Ge3 Si1 in P-4m2, #115, neutral Si vacancy (V(Si)), Ge-rich limit, 32-atom supercell; MACE-MPA-0 (machine-learned potential); defect formation energy: 1.91 eV
Al2 Ru1 in I4/mmm, #139, neutral Ru vacancy (V(Ru)), -0.5% biaxial (001) strain, 27-atom supercell, Ru-rich conditions; r²SCAN (remark: doubtful: it includes the strain energy of another functional's geometry); defect formation energy: 3.20 eV
B2 C1 Lu1 Ni2 in I4/mmm, #139, neutral C interstitial (C(i)), 30 atoms per supercell, pure elements as reference; PET-MAD-S 1.6 (machine-learned potential); defect formation energy: 2.11 eV
As1 Ga2 N1 in P3m1, #156, neutral As interstitial (As(i)), 36 atoms per supercell, pure elements as reference; LDA (remark: doubtful: it includes the strain energy of another functional's geometry); defect formation energy: 0.75 eV